zinc-blende GaAs (space group F-43m, cubic), complex of a substitutional boron impurity at the gallium site and hydrogen at an interstitial site, charge +1, Cs symmetry, atom: the defect's H, with 1 As and 1 Ga as neighbours by DFT-r2SCAN (remark: the structure may be metastable in r2SCAN) → As-H-Ga angle 164 degrees